Computed values

[DFT (r2SCAN)] MgCo3B2 (P6/mmm, #191): volume = 9.9 Å³/atom
[r²SCAN+rVV10] Sc2AlSbS6 (R-3, #148): density = 3.36 g/cm³, cohesive energy = 4.74 eV/atom
[DFT (r2SCAN)] BaMgAl (P4/nmm, #129): energy of formation = -0.17 eV/atom
[DFT (r2SCAN)] ZnSiP2 (Pna2_1, #33): density = 3.41 g/cm³, energy above competing phases = 8 meV/atom, cohesive energy = 3.63 eV/atom; vs lab value: ZnSiP2 (I-42d): density 3.39 g/cm³ (X-ray)
[DFT (r2SCAN)] Ni3ZnGa2 (P6/mmm, #191): density = 7.61 g/cm³, energy above competing phases = 66 meV/atom, cohesive energy = 3.81 eV/atom, states at Fermi level = 0.36 per eV per atom
[r²SCAN+U] NaNi3O6 (C2/m): shear modulus = 44 GPa, Young's modulus = 110 GPa
[DFT (r2SCAN)] Li7BiSe2 (Ibam, #72): energy of formation = -1.07 eV/atom
[a learned potential, on a structure that the potential relaxed and DFT didn't] Gd4Ge3O12 (I-43d, #220): volume by a learned potential, on a structure that it relaxed and DFT didn't = 13.64 Å³ per atom, formation energy by a learned potential, on a structure that it relaxed and DFT didn't = -2.974 eV per atom, energy above rivals by a learned potential, on a structure that it relaxed and DFT didn't = 78 meV per atom
[DFT (r2SCAN)] Cr (Im-3m), (310) surface: work function = 3.72 eV; vs lab value: Cr (Im-3m): work function 4.51 eV (mean of several measurements)
[DFT (r2SCAN)] (112) HgSi2O4 surface (Imma, #74): surface energy = 1.21 J/m2
[hybrid DFT (HSE06)] delafossite LaCuO2: calculated least direct gap = 3.94 eV
[DFT (r2SCAN)] Hf2Au2N (P-3m1, #164): energy of formation = -0.98 eV/atom